Q: What does PET-MAD-S 1.6+D3(BJ) (machine-learned potential) give for ZnAs2F12 in #2?
A: The volume is 12.0 Å³ per atom.